## rhombohedral Pt3SiY2 [R-3m]
DFT-r2SCAN results
resistivity at 300 K: 17.9 μΩ cm